Computed values

crystal & system & theory & remark & result \\
\hline
the reaction SiF4* → SiF3* + F* on Mo(321) precovered with 16.2 Si per nm² & 1.11 nm² cell & harmonic transition-state theory on rev-vdW-DF2 & this method missed its lab check on clean surfaces' barriers & lg(k$_{fwd}$/s⁻¹) at 200 °C 0.0; lg(k$_{fwd}$/s⁻¹) at 300 °C 2.0; lg(k$_{fwd}$/s⁻¹) at 400 °C 3.5; log10 of the reaction probability per gas-surface collision at 300 °C -10.9 \\
the reaction CCHCH(O)CCC* → CCCCHO* + CHC* on Ru(10-11) & - & harmonic transition-state theory on rev-vdW-DF2 & this method missed its lab check on barriers & lg(k$_{fwd}$/s⁻¹) at 200 °C 6.5; lg(k$_{fwd}$/s⁻¹) at 300 °C 7.7; lg(k$_{fwd}$/s⁻¹) at 400 °C 8.6; log10 of the reverse rate constant in s⁻¹ at 300 °C, per site at unit coverages 0.5 \\